Simulation summary

We ran r2SCAN on Cu2Au4O3 (#6) and found that its volume is 13 Å³/atom.